1. ordered W0.75Mo0.25SSe (space group Pm), -0.75% strain applied along the [010] axis: PBE+D3(BJ) (remark: doubtful) electron effective mass 0.61 m_e
2. CuAgRu (space group P3m1): RPBE density of states within about 0.2 eV of the Fermi level 0.923 states/eV per atom